Simulation summary

Li3FeF6 (R-3) by r²SCAN -> shear modulus 19 GPa, Young's modulus 51 GPa
trigonal CaMg2N2 (calcium magnesium nitride) (P-3m1) by r²SCAN -> shear modulus 82 GPa, Young's modulus 198 GPa
trigonal PbVTiC (P-3m1) by r²SCAN -> shear modulus 72 GPa, Young's modulus 181 GPa
Sr2NiIr2 (Immm) by r²SCAN -> shear modulus 40 GPa, Young's modulus 105 GPa
cubic CdPb3Se4 (Pm-3m) by r²SCAN+rVV10 -> shear modulus 29 GPa, Young's modulus 75 GPa
rhombohedral Ni4CsSb2 (R-3m) by r²SCAN -> shear modulus 15 GPa, Young's modulus 41 GPa
tetragonal CoLaSb2 (P4/nmm) by PBEsol -> shear modulus 42 GPa, Young's modulus 106 GPa
half-Heusler MnCoTe by r²SCAN -> shear modulus 56 GPa, Young's modulus 145 GPa